Simulation summary

Formula	Case	Functional	Remark	Reaction energy relative to isolated adsorbed species, without coadsorbate interactions [eV]
the reaction SiH3Cl* → SiH3* + Cl* on Si-terminated MnP-type RhSi(011) (axes b < a < c) precovered with 12.6 Si per nm²	1.58 nm² cell	RPBE//rev-vdW-DF2	not checked against measurements; the surface itself rearranges; the search may have missed a lower arrangement of the layer	-0.83